CdAt2 in #166 was studied in HSE, where its calculated minimum direct band gap equals 2.033 eV.
Mo3SSe5 in #8 (+1.5% equibiaxial strain in (001)) was studied in MACE-MPA-0+D3(BJ) (machine-learned potential), where its volume per atom equals 20 Å^3/atom.
Within r²SCAN, Y3GaSe2 in #71 (at a pressure of 3 GPa) is found to have a calculated band-gap energy of 0.0 eV.
Within GGA-PBEsol, Mg3La3NiPd2 in #189 (+1% equibiaxial strain in (10-10)) is found to have a near-Fermi-level density of states (DOS, window half-width ≈ 0.2 eV) of 0.764 states/eV per atom, a strain-induced change in total energy of 1.103 meV atom⁻¹ and a half-trace of the in-plane stress tensor (compression negative) of 0.796 GPa.
Within HSE, L12 Fe3Ga (+0.75% strain applied along the [111] axis) is found to have a calculated band-gap energy of 0.0 eV.
AlGaS2Se in Cmc21 was studied in HSE06+D3, where its calculated minimum direct band gap equals 3.426 eV and its harmonic mean of the directional hole effective masses equals 0.942 m₀.
Within BEEF-vdW, W2TiMoS8 in #156 (+0.8% equibiaxial strain in (0001)) is found to have a strain-induced change in total energy of 1.707 meV atom⁻¹ and a half-trace of the in-plane stress tensor (compression negative) of 1.857 GPa.
Ru3Co2Rh3 in #25 was studied in PBEsol+DMFT, where its long-time d-shell moment in the paramagnet (maximum over sites) equals 0.573 μB, its max. d-shell μ_inst equals 1.607 μB and its QP mass enhancement equals 1.496.
Within optB86b-vdW, MAX-phase Mo2GaC (+0.75% strain applied along the [11-20] axis) is found to have a near-Fermi-level density of states (DOS, window half-width ≈ 0.2 eV) of 0.582 states/eV per atom.
ZnTiO3 in #140 was studied in GGA-PBEsol, where its volume per atom equals 10 Å^3/atom.
Within SevenNet-l3i5 (machine-learned potential), Ni2Al in #139 is found to have a bulk modulus B of 200 GPa.
36H-SiC in #156 was studied in HISS, where its calculated minimum direct band gap equals 4.550 eV. Measurements on SiC (3C, F-43m) find a smallest direct gap of 5.8 eV (X5v-X1c critical point transition, assigned with band calculation, reflectivity).